Simulation summary

Within DFT-LDA, Fe3 Ni5 Pt2 (space group #12) (+4.5% (001) biaxial strain, out-of-plane dimension fixed) is found to have a D(E) averaged from about 0.2 eV below to about 0.2 eV above E_F of 1.274 states/eV per atom, a near-E_F spin polarization of -70.06 % and a max. atomic spin moment m_s of 2.966 μ_B.

Within DFT-LDA, In1 Ni1 Zn1 Zr2 (space group #65) is found to have a D(E) averaged from about 0.2 eV below to about 0.2 eV above E_F of 0.602 states/eV per atom.

Co6 Nb1 Ta1 (space group #123) was studied in LAK, where its D(E) averaged from about 0.2 eV below to about 0.2 eV above E_F equals 0.593 states/eV per atom.

Within DFT (PBEsol), Mo1 N2 Nb1 (space group #164) (-4.5% uniaxial deformation along [0001]) is found to have a D(E) averaged from about 0.2 eV below to about 0.2 eV above E_F of 0.381 states/eV per atom, an average Fermi velocity of 6.081 10⁵ m/s, an E_strained − E_unstrained of 49.87 meV/atom and a σ_uniaxial (tensile > 0) of -34.75 GPa.